Computed values

InAl3P4 in P-43m, Er on Al's site, an ordered alloy; DD-RSH-CAM; stable dopant charge state q (the only one) 0.00 e
tetragonal PbTiO$_3$ in P4mm, strontium-for-lead substitution; r²SCAN with HSE06 band edges; stable dopant charge state q (the only one) 0.00 e
gallium aluminum phosphide Ga$_3$AlP$_4$ in P$\bar{4}$3m, yttrium-for-gallium substitution, alloy with an ordered atomic arrangement; DD-RSH-CAM; stable dopant charge state q (the only one) 0.00 e
rhombohedral Sb$_2$Te$_3$ in R$\bar{3}$m, selenium-for-tellurium substitution, Wyckoff 3a site, 6-fold coordinated by Sb, mean neighbour distance 3.17 Å; r²SCAN+rVV10 with HSE06 band edges (remark: this method missed its lab check); stable dopant charge state q (the only one) 0.00 e
Ge$_4$Se$_3$S in P$\bar{1}$, tellurium-for-selenium substitution, atomically ordered alloy, substitution at the 2i Wyckoff site, 3 neighbouring Ge atoms, average site–Ge distance 2.56 Å; HSE06; stable dopant charge state q (the only one) 0.00 e
Ge$_4$SeS$_3$ in P$\bar{1}$, tellurium-for-selenium substitution, alloy with an ordered atomic arrangement; r²SCAN+rVV10 with HSE06 band edges; stable dopant charge state q (the only one) 0.00 e